Calculated properties

When a (010) slab of Al2B2As3Sb (space group Cm) (7.4 Å thick) is calculated with PBEsol+D3(BJ), the theoretical direct band gap is 0.877 eV.

When Zn replacing Ga (Zn(Ga)) in GaSb-I (1-in-16 replacement) is calculated with DFT (PBE), the unit-cell edge length a is 6.205 Å, the mean dopant-site bond length (CN = 4) is 2.650 Å and the relative change in volume per atom is -0.720 %.

We ran DFT-LDA on a (100) slab of NiZnAs2Te2 (space group Pmn2_1) (8.7 Å thick) and found that its specific surface energy is 0.25 J/m^2.

When a neutral missing Tl atom (v(Tl)) in TlInS2-II (28-atom cell, chemical potentials of the pure elements) is calculated with DFT (PBEsol), the energy of formation is 0.92 eV.

When a neutral missing Se atom (v(Se)) in 2H β-GaSe (Se-rich environment, 32 atoms per supercell) is calculated with PBEsol+D3(BJ) (remark: doubtful: it includes the strain energy of another functional's geometry), the energy of formation is 3.12 eV.

We ran PET-MAD-S 1.6 (machine-learned potential) on NbSiC2 (space group R3m) and found that its single-crystal elastic constant C44 is 68.46 GPa, its polycrystalline Poisson's ratio ν (Hill average) is 0.288, its polycrystalline longitudinal elastic wave velocity vl is 8.165 km/s, its transverse elastic wave velocity in the polycrystal is 4.458 km/s and its elastic Debye temperature θD is 643.2 K.

When neutral H in an interstitial position (H(i)) in hcp Al (space group P6_3/mmc) (36-atom simulation cell) is calculated with PBE+D3(BJ), the average DOS within approximately ±0.4 eV of the Fermi level is 0.399 states/eV per atom.

We ran DFT (PBE) on a (001)-oriented slab of Cu2Sb (roughly 12 Å in thickness, outermost Sb sites occupied by Sn) and found that its average DOS within approximately ±0.2 eV of the Fermi level is 0.358 states/eV per atom.

When MgCd2Ag3 (space group P-3m1) is calculated with DFT (PBEsol), the average DOS within approximately ±0.4 eV of the Fermi level is 0.267 states/eV per atom.

We ran TPSS on a (11-20) slab of InGaZnO4 (space group R3m) (8.3 Å thick) (remark: doubtful: it includes the strain energy of another functional's geometry) and found that its specific surface energy is 1.01 J/m^2.

When a (100) slab of RuNiGe2 (space group P2_1) (9.5 Å thick) is calculated with MACE-MPA-0 (machine-learned potential), the specific surface energy is 1.18 J/m^2.

We ran DFT-LDA on Sc3InN4 (space group Pmmm) and found that its unit-cell edge length a is 3.173 Å, its b-axis lattice constant is 4.482 Å, its c lattice constant is 6.308 Å, its mass per unit volume is 5.660 g cm⁻³, its average nearest-neighbor distance is 2.216 Å and its mean bond length at the Sc site for 6-fold coordination is 2.227 Å.

When ZrTiSi2 (space group Pmn21) is calculated with DFT (PBEsol), the V/N is 15.9 Å³ per atom.

When a (010) slab of Sb2SeTe2 (space group C2/m) (8.4 Å thick) is calculated with HSE06 hybrid DFT, the CBM depth below vacuum is 4.16 eV.

When Al substituting for Pd in L12 ScPd3 (space group Pm-3m) (1 in 24) is calculated with DFT (PBEsol) (remark: doubtful), the substitutional energy is -1.51 eV.

When Hf replacing La (Hf(La)) in rock-salt LaTe (space group Fm-3m) (1-in-16 replacement) is calculated with r2SCAN meta-GGA, the substitutional energy is 3.71 eV.